reaction Al(C2H5)(Cp)* → Al(C2H5)* + (Cp)* on Al-terminated Al3Ta(110) by harmonic transition-state theory on RPBE//rev-vdW-DF2 (remark: the saddle has no imaginary mode on a rigid slab) => log10 k_fwd (s⁻¹) at 200 °C 10.8, log10 k_fwd (s⁻¹) at 300 °C 11.1, log10 k_fwd (s⁻¹) at 400 °C 11.3, log10 of the site-normalized backward rate constant in s⁻¹ at unit coverages, 300 °C 9.4
elementary step RuHF₄* + * → RuF₄* + H* on Ru(0001) by harmonic transition-state theory on rev-vdW-DF2 (remark: this method missed its lab check on barriers; further bonds break past the saddle) => log10 k_fwd (s⁻¹) at 200 °C 12.2, log10 k_fwd (s⁻¹) at 300 °C 12.4, log10 k_fwd (s⁻¹) at 400 °C 12.6, log10 of the site-normalized backward rate constant in s⁻¹ at unit coverages, 300 °C 8.9
SiClF₂* ⟶ SiClF* + F* dissociation on the mixed Ru/Si-terminated (110) facet of RuSi (CsCl type) by harmonic transition-state theory on rev-vdW-DF2 (remark: this method missed its lab check on barriers) => log10 k_fwd (s⁻¹) at 200 °C 0.2, log10 k_fwd (s⁻¹) at 300 °C 2.3, log10 k_fwd (s⁻¹) at 400 °C 3.9, log10 of the site-normalized backward rate constant in s⁻¹ at unit coverages, 300 °C 8.7
*CH₃N(CH₂)CH₃ + *O → *CH₃N(CH)CH₃ + *OH on W(110) by harmonic transition-state theory on r2SCAN+rVV10//rev-vdW-DF2 (remark: the same calculation in rev-vdW-DF2 missed its lab check on barriers) => log10 of the forward rate constant in s⁻¹ at 200 °C, per site at unit coverages -0.9, log10 of the forward rate constant in s⁻¹ at 300 °C, per site at unit coverages 1.5, log10 of the forward rate constant in s⁻¹ at 400 °C, per site at unit coverages 3.2, log10 of the site-normalized backward rate constant in s⁻¹ at unit coverages, 300 °C 8.3
reaction Mo(PhEt)* → Mo* + PhEt* on Mo(110) precovered with 8.0 O per nm², 1.12 nm² cell, PhEt: ethylbenzene by harmonic transition-state theory on optB88-vdW//rev-vdW-DF2 (remark: the same calculation in rev-vdW-DF2 missed its lab check on clean surfaces' barriers; only an estimate, as no saddle converged) => log10 k_fwd (s⁻¹) at 200 °C -6.5, log10 k_fwd (s⁻¹) at 300 °C -2.9, log10 k_fwd (s⁻¹) at 400 °C -0.3
cleavage of N(CH₃)₂* into CH₃N* and CH₃* on γ-TiAl(110) terminated by Al by harmonic transition-state theory on RPBE//rev-vdW-DF2 => log10 k_fwd (s⁻¹) at 200 °C -6.3, log10 k_fwd (s⁻¹) at 300 °C -2.8, log10 k_fwd (s⁻¹) at 400 °C -0.3, log10 of the site-normalized backward rate constant in s⁻¹ at unit coverages, 300 °C -9.2
surface reaction CH₃NCH_ads → CH₃N_ads + CH_ads on Al₃Ti(110), Al termination by harmonic transition-state theory on rev-vdW-DF2 (remark: this method missed its lab check on barriers) => log10 k_fwd (s⁻¹) at 200 °C 7.9, log10 k_fwd (s⁻¹) at 300 °C 8.9, log10 k_fwd (s⁻¹) at 400 °C 9.6, log10 of the site-normalized backward rate constant in s⁻¹ at unit coverages, 300 °C -0.5
SiH₃Br_ads → SiH₃_ads + Br_ads on silicon-terminated Mo₃Si(110) by harmonic transition-state theory on optB88-vdW//rev-vdW-DF2 (remark: the same calculation in rev-vdW-DF2 missed its lab check on barriers; it probably has a faster way to split) => log10 k_fwd (s⁻¹) at 200 °C 11.1, log10 k_fwd (s⁻¹) at 300 °C 11.3, log10 k_fwd (s⁻¹) at 400 °C 11.5, log10 of the site-normalized backward rate constant in s⁻¹ at unit coverages, 300 °C 10.5, log10 of the reactive sticking coefficient at 300 °C 0.0